Task: estimate the DFT-PBEsol result for Al1 Fe9 Ga2 [Immm, No. 71].
Answer: average nearest-neighbor distance around Al (CN = 8) 2.455 Å